Calculated properties

formula; symmetry; system; theory; theoretical bandgap [eV]
BaZn2Si2; I4/mmm; (100) surface, 6.7 Å film; BEEF-vdW; 0.00
IrNiRhAl4; Amm2; -; DFT (r2SCAN); 0.00
Ta5W4Ru; -; (110) film, about 9 Å thick, with Co for the outermost Ru; hybrid DFT (HSE06); 0.00
Mn2ZnC; -; (11-20) film, about 8 Å thick (on the ordered crystal's own axes), with Cr for the outermost Mn; hybrid DFT (HSE06); 0.00
Ag2Sn; I4/mmm; -; HISS+SOC; 0.00
VRu3 (10-10) surface; P63/mmc; 9.3 Å thick layer; hybrid DFT (HSE06); 0.00
Sn2PtS2Se4; Cm; -; M11; 5.37
HfRhNiSn; F-43m; -; DFT (PBEsol); 0.00